Computed values

Ge-Ge bond cleavage in Ge(OH)3-GeH3 (a cluster model of germanium) by HF2⁻ in aqueous solution (3 added explicit waters, c(etchant) = 1 mol/L, along the associative path) was studied in r2SCAN-D4/SMD//B3LYP-D4 (remark: this method missed its lab check), where its ΔG of the product complex vs. separated reactants (25 °C) equals -14.2 kJ/mol.